Calculated properties

We ran DFT (PBEsol) on Mg3Hf4Zr2 in P-1 (at 3 GPa) and found that its density of states within about 0.2 eV of the Fermi level is 0.602 states/eV per atom.
We ran HISS+SOC on Hf3RuGa2 in P4/mmm and found that its density of states within about 0.2 eV of the Fermi level is 0.490 states/eV per atom.
We ran r2SCAN+SOC on ZrGe2 in P6_222 and found that its density of states within about 0.2 eV of the Fermi level is 0.389 states/eV per atom.
We ran rSCAN on LaCuZnGe2 in I-4m2 and found that its density of states within about 0.2 eV of the Fermi level is 0.370 states/eV per atom.
We ran optB88-vdW on ordered SrMgSi0.5Ge0.5 in P4mm (uniaxial ε_[110] = -2.25%, ε_⊥ = 0) and found that its density of states within about 0.2 eV of the Fermi level is 0.109 states/eV per atom, its energy relative to the unstrained cell is 3.885 meV/atom and its uniaxial stress, positive in tension is -2.110 GPa.
When SrRh2SiAs in I4mm is calculated with DFT-LDA, the density of states within about 0.2 eV of the Fermi level is 0.538 states/eV per atom.
We ran r2SCAN+SOC on Ni2AuAg in Fm-3m (on the lattice of Ni2AuSn) and found that its density of states within about 0.2 eV of the Fermi level is 1.142 states/eV per atom, its largest spin moment on one atom is 0.444 μB and its largest orbital moment on one atom, in size is 0.064 μB.
When Mo3RhPt2 in P4/mmm is calculated with DFT (PBEsol), the density of states within about 0.2 eV of the Fermi level is 0.729 states/eV per atom, the shear modulus (Hill average) is 165.4 GPa, the Young's modulus (Hill average) is 419.6 GPa, the elastic constant C11 is 615.0 GPa, the elastic constant C12 is 91.26 GPa and the elastic constant C13 is 201.2 GPa.
We ran rev-vdW-DF2 on SrAg2GeSi in I4mm and found that its density of states within about 0.2 eV of the Fermi level is 0.301 states/eV per atom.
We ran DFT (r2SCAN) on Zr2CdC in P6_3/mmc and found that its density of states within about 0.2 eV of the Fermi level is 0.578 states/eV per atom.
We ran DFT (r2SCAN) on SrAuCuSi2 in I-4m2 and found that its density of states within about 0.2 eV of the Fermi level is 0.297 states/eV per atom.
We ran BLYP on RuCuP in F-43m and found that its density of states within about 0.2 eV of the Fermi level is 0.554 states/eV per atom, its mean Fermi velocity is 5.748 10⁵ m/s, its shear modulus (Hill average) is 45.83 GPa, its Young's modulus (Hill average) is 124.7 GPa, its elastic constant C11 is 208.2 GPa and its elastic constant C12 is 119.5 GPa.